Task: estimate the DFT-HSE06 result for CuNbTe2 (P63mc).
Answer: theoretical least direct gap 1.03 eV